When Ru(acac)2(CO)2 adsorbed on Ru(0001) precovered with 5.0 H per nm² (1.59 nm² cell, acac: acetylacetonate) is calculated with rev-vdW-DF2 (remark: the search may have missed a lower arrangement of the layer), the maximum Ru–C bond distance in the adsorbate is 2.10 Å. We ran rev-vdW-DF2 on Ru(tmm)(CO)3 adsorbed on Ru/Si-terminated CsCl-type RuSi(110) precovered with 2.4 tmm per nm² (1.7 nm² cell, tmm: trimethylenemethane) and found that its maximum Ru–C bond distance in the adsorbate is 2.26 Å, its r<sub>max</sub>(C–C), adsorbate-internal bonds is 1.44 Å and its C–O bond length in the adsorbate is 1.15 Å.